{"formula": "In4Ca5Ge", "sg": "P4/mmm", "xc": "DFT (r2SCAN)", "width of hyperbolic range [eV]": 0.00, "mean interband ε2 from 800 to 2500 nm": 21}
{"formula": "Al2ZnAg3", "sg": "Pmmn", "xc": "DFT (r2SCAN)", "width of hyperbolic range [eV]": 0.00, "mean interband ε2 from 800 to 2500 nm": 32}
{"formula": "In2CuMg", "sg": "Cmcm", "xc": "DFT (r2SCAN)", "width of hyperbolic range [eV]": 0.00, "mean interband ε2 from 800 to 2500 nm": 46}
{"formula": "Al5Ag6", "sg": "P-1", "xc": "DFT (r2SCAN)", "width of hyperbolic range [eV]": 0.00, "mean interband ε2 from 800 to 2500 nm": 60}
{"formula": "CuRh6Sc5", "sg": "Immm", "xc": "DFT (r2SCAN)", "width of hyperbolic range [eV]": 0.00, "mean interband ε2 from 800 to 2500 nm": 40}
{"formula": "PdRh2Sc3", "sg": "P4/mmm", "xc": "DFT (r2SCAN)", "width of hyperbolic range [eV]": 0.00, "mean interband ε2 from 800 to 2500 nm": 35}
{"formula": "AlAuZr", "sg": "P6_3mc", "xc": "DFT (r2SCAN)", "width of hyperbolic range [eV]": 0.00, "mean interband ε2 from 800 to 2500 nm": 22}
{"formula": "Ag2Mg2Sr", "sg": "I4/mmm", "xc": "DFT (r2SCAN)", "width of hyperbolic range [eV]": 0.00, "mean interband ε2 from 800 to 2500 nm": 39}
{"formula": "BaPd2Ge", "sg": "R-3m", "xc": "DFT (r2SCAN)", "width of hyperbolic range [eV]": 0.93, "mean interband ε2 from 800 to 2500 nm": 6.0}
{"formula": "Ag2PtSr2", "sg": "Cmcm", "xc": "DFT (r2SCAN)", "width of hyperbolic range [eV]": 0.00, "mean interband ε2 from 800 to 2500 nm": 21}
{"formula": "In2Nb5Ti4", "sg": "C2/m", "xc": "DFT (r2SCAN)", "width of hyperbolic range [eV]": 0.00, "mean interband ε2 from 800 to 2500 nm": 55}
{"formula": "Ni2CoAs4", "sg": "C2/m", "xc": "DFT (r2SCAN)", "width of hyperbolic range [eV]": 0.00, "mean interband ε2 from 800 to 2500 nm": 40}
{"formula": "Au3Sc2Ca", "sg": "P4/mmm", "xc": "DFT (r2SCAN)", "width of hyperbolic range [eV]": 0.00, "mean interband ε2 from 800 to 2500 nm": 25}
{"formula": "La6As3Se2S", "sg": "C2/m", "xc": "r2SCAN+rVV10", "width of hyperbolic range [eV]": 0.00, "mean interband ε2 from 800 to 2500 nm": 0.53}
{"formula": "AlZn6Ti", "sg": "Cmmm", "xc": "DFT (r2SCAN)", "width of hyperbolic range [eV]": 0.00, "mean interband ε2 from 800 to 2500 nm": 45}
{"formula": "AgNi3La4", "sg": "Pmm2", "xc": "DFT (r2SCAN)", "width of hyperbolic range [eV]": 0.00, "mean interband ε2 from 800 to 2500 nm": 31}